Calculated properties

Formula; Symmetry; Method; Remark; Formation enthalpy [eV per atom]; measured
orthorhombic TiW2ZrSi4; Pmm2; DFT-PBE; -; -0.25; -
tetragonal BaCaTi2O6; P4/mmm; MACE-MPA-0+D3(BJ) (machine-learned potential); -; -3.32; -
tetragonal DyFe4Ge2; P4_2/mnm; DFT-PBE; -; -0.30; -
Sn5C3; Cm; DFT-PBEsol; -; 0.91; -
monoclinic TiCoGeSi3; C2; DFT-PBE; -; -0.18; -
monoclinic WMoO6; P2_1; PW91; -; -2.09; -
orthorhombic RuNiSi2; Pmc2_1; DFT-PBE; doubtful: it includes the strain energy of another functional's geometry; -0.57; -
half-Heusler LiMgBi; F-43m; PET-OMat-S (machine-learned potential); -; -0.40; -
Cd7SSe6; Imm2; PBE+D3(BJ); -; -0.56; -
CsCl-type InSe; Pm-3m; PET-MAD-S 1.6 (machine-learned potential); -; -0.21; InSe (phase not stated): formation enthalpy = -120 kJ/mol
orthorhombic RhAl7; Pmmm; MACE-MPA-0 (machine-learned potential); -; -0.25; -
hexagonal Mg2GdPtCd2; P-62m; PBE+U; -; -0.46; -
Pr6Mn23Bi; Fm-3m; DFT-PBE; -; 0.26; -
tetragonal YPt2SnP; P4/nmm; PET-MAD-S 1.6 (machine-learned potential); -; -0.90; -
tetragonal WO3; P4/ncc; DFT (r2SCAN); doubtful: it includes the strain energy of another functional's geometry; -2.26; WO3 (monoclinic, P21/c): formation enthalpy = -842.7 kJ/mol (298 K)
tetragonal Mg4CBr4; I4/mmm; DFT (LDA); doubtful: it includes the strain energy of another functional's geometry; -0.90; -